DFT results

DD-r²SCANH with spin-orbit coupling gives ilmenite-type CuVO₃ (space group R3̄, #148) a DD-r²SCANH E_g(min. direct) − E_g(fundamental) of 0.04 eV.